Simulation summary

LaCoAl4 (space group Pmma), r2SCAN structure, axes b < c < a by HSE06 + Boltzmann transport with a constant relaxation time (remark: the same calculation in r2SCAN missed its lab check on Hall coefficients for a constant mean free path; a component's sign depends on the scattering that is assumed) -> ordinary R$_H$ (B ∥ a, B → 0, 295 K) 48.3 ×10⁻¹⁰ m³/C, normal Hall coefficient at 295 K (low field along b, negative for n-type conduction) 27.7 ×10⁻¹⁰ m³/C, R$_H$ (ordinary, B → 0, B ∥ c, T = 295 K, negative if electron-like) -78.5 ×10⁻¹⁰ m³/C, orientationally averaged weak-field ordinary Hall coefficient at 295 K -0.813 ×10⁻¹⁰ m³/C
B2 AlPd (space group Pm$\bar{3}$m), r2SCAN structure by r2SCAN + Boltzmann transport with a constant relaxation time (remark: this method missed its lab check on Hall coefficients for a constant mean free path) -> ordinary Hall coefficient R$_0$ in the weak-field limit at 295 K (negative for electron-like carriers) 0.460 ×10⁻¹⁰ m³/C
GaPdY (space group Pnma), r2SCAN structure, axes b < a < c by r2SCAN + Boltzmann transport with a constant mean free path (remark: this method missed its lab check; the bands' parts of the mean Hall coefficient nearly cancel, so unequal scattering could change even its sign) -> ordinary R$_H$ (B ∥ a, B → 0, 295 K) -1.22 ×10⁻¹⁰ m³/C, normal Hall coefficient at 295 K (low field along b, negative for n-type conduction) -1.75 ×10⁻¹⁰ m³/C, R$_H$ (ordinary, B → 0, B ∥ c, T = 295 K, negative if electron-like) -0.293 ×10⁻¹⁰ m³/C, orientationally averaged weak-field ordinary Hall coefficient at 295 K -1.09 ×10⁻¹⁰ m³/C
Bi$_2$GaLa (space group P6/mmm), r2SCAN structure by LAK + Boltzmann transport with a constant mean free path (remark: the same calculation in r2SCAN missed its lab check; without dispersion, so weakly bound layers or chains may lie too far apart; a component's sign depends on the scattering that is assumed; so anisotropic that a polycrystal's value can lie far from the mean) -> ordinary R$_H$ (B ∥ a, B → 0, 295 K) 2.20 ×10⁻¹⁰ m³/C, R$_H$ (ordinary, B → 0, B ∥ c, T = 295 K, negative if electron-like) 22.6 ×10⁻¹⁰ m³/C, orientationally averaged weak-field ordinary Hall coefficient at 295 K 8.99 ×10⁻¹⁰ m³/C
B$_3$CoW$_3$ (space group Cmcm), r2SCAN structure, axes a < b < c by r2SCAN + Boltzmann transport with a constant relaxation time (remark: this method missed its lab check on Hall coefficients for a constant mean free path; the mean Hall coefficient's sign depends on the scattering that is assumed) -> ordinary R$_H$ (B ∥ a, B → 0, 295 K) 5.68 ×10⁻¹⁰ m³/C, normal Hall coefficient at 295 K (low field along b, negative for n-type conduction) 0.943 ×10⁻¹⁰ m³/C, R$_H$ (ordinary, B → 0, B ∥ c, T = 295 K, negative if electron-like) -7.84 ×10⁻¹⁰ m³/C, orientationally averaged weak-field ordinary Hall coefficient at 295 K -0.404 ×10⁻¹⁰ m³/C
GaLuNi (space group Pnma), r2SCAN structure, axes b < a < c by PBEsol + Boltzmann transport with a constant relaxation time (remark: the same calculation in r2SCAN missed its lab check on Hall coefficients for a constant mean free path; so anisotropic that a polycrystal's value can lie far from the mean) -> ordinary R$_H$ (B ∥ a, B → 0, 295 K) -0.732 ×10⁻¹⁰ m³/C, normal Hall coefficient at 295 K (low field along b, negative for n-type conduction) -3.14 ×10⁻¹⁰ m³/C, R$_H$ (ordinary, B → 0, B ∥ c, T = 295 K, negative if electron-like) -0.421 ×10⁻¹⁰ m³/C, orientationally averaged weak-field ordinary Hall coefficient at 295 K -1.43 ×10⁻¹⁰ m³/C
HfSb (space group Cmcm), r2SCAN structure, axes a < b < c by r2SCAN + Boltzmann transport with a constant mean free path (remark: this method missed its lab check; the mean Hall coefficient's sign depends on the scattering that is assumed) -> ordinary R$_H$ (B ∥ a, B → 0, 295 K) 1.25 ×10⁻¹⁰ m³/C, normal Hall coefficient at 295 K (low field along b, negative for n-type conduction) 6.61 ×10⁻¹⁰ m³/C, R$_H$ (ordinary, B → 0, B ∥ c, T = 295 K, negative if electron-like) 2.02 ×10⁻¹⁰ m³/C, orientationally averaged weak-field ordinary Hall coefficient at 295 K 3.29 ×10⁻¹⁰ m³/C
Al$_3$Ni$_2$Y (space group P6/mmm), r2SCAN structure by PBEsol + Boltzmann transport with a constant relaxation time (remark: the same calculation in r2SCAN missed its lab check on Hall coefficients for a constant mean free path; the mean Hall coefficient's sign depends on the scattering that is assumed) -> ordinary R$_H$ (B ∥ a, B → 0, 295 K) 3.43 ×10⁻¹⁰ m³/C, R$_H$ (ordinary, B → 0, B ∥ c, T = 295 K, negative if electron-like) 0.598 ×10⁻¹⁰ m³/C, orientationally averaged weak-field ordinary Hall coefficient at 295 K 2.49 ×10⁻¹⁰ m³/C
In$_5$IrLa (space group P4/mmm), r2SCAN structure by r2SCAN + Boltzmann transport with a constant relaxation time (remark: this method missed its lab check on Hall coefficients for a constant mean free path) -> ordinary R$_H$ (B ∥ a, B → 0, 295 K) 0.652 ×10⁻¹⁰ m³/C, R$_H$ (ordinary, B → 0, B ∥ c, T = 295 K, negative if electron-like) -4.55 ×10⁻¹⁰ m³/C, orientationally averaged weak-field ordinary Hall coefficient at 295 K -1.08 ×10⁻¹⁰ m³/C
shandite-type Pd$_3$S$_2$Tl$_2$, r2SCAN structure by HSE06 + Boltzmann transport with a constant relaxation time (remark: the same calculation in r2SCAN missed its lab check on Hall coefficients for a constant mean free path; a component's sign depends on the scattering that is assumed) -> ordinary R$_H$ (B ∥ a, B → 0, 295 K) -4.14 ×10⁻¹⁰ m³/C, R$_H$ (ordinary, B → 0, B ∥ c, T = 295 K, negative if electron-like) -2.93 ×10⁻¹⁰ m³/C, orientationally averaged weak-field ordinary Hall coefficient at 295 K -3.74 ×10⁻¹⁰ m³/C
half-Heusler BiMgNi by PBEsol + Boltzmann transport with electron-phonon scattering (remark: the same calculation in r2SCAN missed its lab check on Hall coefficients for a constant mean free path) -> ordinary Hall coefficient R$_0$ in the weak-field limit at 295 K (negative for electron-like carriers) 2.06 ×10⁻¹⁰ m³/C, phonon-limited μ$_H$(295 K) 21 cm2/V·s
B$_4$Ir$_4$Y (space group P4$_2$/n), r2SCAN structure by LAK + Boltzmann transport with a constant mean free path (remark: the same calculation in r2SCAN missed its lab check; so anisotropic that a polycrystal's value can lie far from the mean) -> ordinary R$_H$ (B ∥ a, B → 0, 295 K) 6.07 ×10⁻¹⁰ m³/C, R$_H$ (ordinary, B → 0, B ∥ c, T = 295 K, negative if electron-like) -5.65 ×10⁻¹⁰ m³/C, orientationally averaged weak-field ordinary Hall coefficient at 295 K 2.17 ×10⁻¹⁰ m³/C
Heusler GaNi$_2$Zr (space group Fm$\bar{3}$m), r2SCAN structure by r2SCAN + Boltzmann transport with a constant relaxation time (remark: this method missed its lab check on Hall coefficients for a constant mean free path; the lattice has imaginary phonons at 295 K in one or more functionals; the mean Hall coefficient's sign depends on the scattering that is assumed) -> ordinary Hall coefficient R$_0$ in the weak-field limit at 295 K (negative for electron-like carriers) 0.315 ×10⁻¹⁰ m³/C
PtTe (space group R-3m), r2SCAN structure by HSE06 + Boltzmann transport with a constant mean free path (remark: the same calculation in r2SCAN missed its lab check; without dispersion, so weakly bound layers or chains may lie too far apart) -> ordinary R$_H$ (B ∥ a, B → 0, 295 K) 1.54 ×10⁻¹⁰ m³/C, R$_H$ (ordinary, B → 0, B ∥ c, T = 295 K, negative if electron-like) 2.10 ×10⁻¹⁰ m³/C, orientationally averaged weak-field ordinary Hall coefficient at 295 K 1.72 ×10⁻¹⁰ m³/C
Ge$_7$Ir$_3$ (space group Im$\bar{3}$m), r2SCAN structure by r2SCAN + SOC + Boltzmann transport with a constant mean free path (remark: the same calculation in r2SCAN missed its lab check) -> ordinary Hall coefficient R$_0$ in the weak-field limit at 295 K (negative for electron-like carriers) 81.0 ×10⁻¹⁰ m³/C
CSi$_3$Y$_5$ (space group P6$_3$/mcm), r2SCAN structure by HSE06 + Boltzmann transport with a constant mean free path (remark: the same calculation in r2SCAN missed its lab check; so anisotropic that a polycrystal's value can lie far from the mean) -> ordinary R$_H$ (B ∥ a, B → 0, 295 K) 10.7 ×10⁻¹⁰ m³/C, R$_H$ (ordinary, B → 0, B ∥ c, T = 295 K, negative if electron-like) -24.9 ×10⁻¹⁰ m³/C, orientationally averaged weak-field ordinary Hall coefficient at 295 K -1.19 ×10⁻¹⁰ m³/C
HP-LaPdSn, r2SCAN structure by r2SCAN + Boltzmann transport with a constant mean free path (remark: this method missed its lab check; so anisotropic that a polycrystal's value can lie far from the mean) -> ordinary R$_H$ (B ∥ a, B → 0, 295 K) 5.93 ×10⁻¹⁰ m³/C, R$_H$ (ordinary, B → 0, B ∥ c, T = 295 K, negative if electron-like) -44.3 ×10⁻¹⁰ m³/C, orientationally averaged weak-field ordinary Hall coefficient at 295 K -10.8 ×10⁻¹⁰ m³/C
trigonal IrTe$_2$, r2SCAN structure by r2SCAN + SOC + Boltzmann transport with a constant mean free path (remark: the same calculation in r2SCAN missed its lab check; without dispersion, so weakly bound layers or chains may lie too far apart; the mean Hall coefficient's sign depends on the scattering that is assumed) -> ordinary R$_H$ (B ∥ a, B → 0, 295 K) 2.34 ×10⁻¹⁰ m³/C, R$_H$ (ordinary, B → 0, B ∥ c, T = 295 K, negative if electron-like) 4.26 ×10⁻¹⁰ m³/C, orientationally averaged weak-field ordinary Hall coefficient at 295 K 2.98 ×10⁻¹⁰ m³/C
HfRh3B (space group Pm-3m) by r2SCAN + Boltzmann transport with electron-phonon scattering (remark: this method missed its lab check on Hall coefficients for a constant mean free path; its Fermi surface is small, so slight doping could change this greatly; it has a gap, or nearly one, in some functional, so may be no metal; may not be converged) -> ordinary Hall coefficient R$_0$ in the weak-field limit at 295 K (negative for electron-like carriers) 18.4 ×10⁻¹⁰ m³/C, phonon-limited μ$_H$(295 K) 24 cm2/V·s
Cd$_2$Rb$_5$Tl$_{11}$ (space group Amm2), r2SCAN structure, axes a < c < b by r2SCAN + Boltzmann transport with a constant relaxation time (remark: this method missed its lab check on Hall coefficients for a constant mean free path; may not be converged; so anisotropic that a polycrystal's value can lie far from the mean; numerically unsure, as it hardly conducts in one direction) -> ordinary R$_H$ (B ∥ a, B → 0, 295 K) 97.5 ×10⁻¹⁰ m³/C, normal Hall coefficient at 295 K (low field along b, negative for n-type conduction) 37.9 ×10⁻¹⁰ m³/C, R$_H$ (ordinary, B → 0, B ∥ c, T = 295 K, negative if electron-like) 47.4 ×10⁻¹⁰ m³/C, orientationally averaged weak-field ordinary Hall coefficient at 295 K 60.9 ×10⁻¹⁰ m³/C
CsCl-type LiAg (space group Pm-3m), r2SCAN structure by HSE06 + Boltzmann transport with a constant relaxation time (remark: the same calculation in r2SCAN missed its lab check on Hall coefficients for a constant mean free path) -> ordinary Hall coefficient R$_0$ in the weak-field limit at 295 K (negative for electron-like carriers) -0.672 ×10⁻¹⁰ m³/C
L12 ScPd3 (space group Pm-3m), r2SCAN structure by PBEsol + Boltzmann transport with a constant mean free path (remark: the same calculation in r2SCAN missed its lab check) -> ordinary Hall coefficient R$_0$ in the weak-field limit at 295 K (negative for electron-like carriers) 2.66 ×10⁻¹⁰ m³/C
L21 GaNbNi$_2$, r2SCAN structure by PBEsol + Boltzmann transport with a constant mean free path (remark: the same calculation in r2SCAN missed its lab check; the lattice has imaginary phonons at 295 K in one or more functionals) -> ordinary Hall coefficient R$_0$ in the weak-field limit at 295 K (negative for electron-like carriers) 3.02 ×10⁻¹⁰ m³/C
Mo$_6$S$_8$Sb (space group R$\bar{3}$), r2SCAN structure by r2SCAN + Boltzmann transport with a constant mean free path (remark: this method missed its lab check; a component's sign depends on the scattering that is assumed; so anisotropic that a polycrystal's value can lie far from the mean) -> ordinary R$_H$ (B ∥ a, B → 0, 295 K) 7.06 ×10⁻¹⁰ m³/C, R$_H$ (ordinary, B → 0, B ∥ c, T = 295 K, negative if electron-like) 9.71 ×10⁻¹⁰ m³/C, orientationally averaged weak-field ordinary Hall coefficient at 295 K 7.94 ×10⁻¹⁰ m³/C